Computed values

Within HSE06 at r²SCAN's lattice, Al on Si's site next to interstitial Cu in alpha-quartz SiO2 (P3221) (charge +1, C1 symmetry) is found to have a mean separation of the defect's aluminum atom from 2 neighbouring oxygen atoms of 1.679 Å.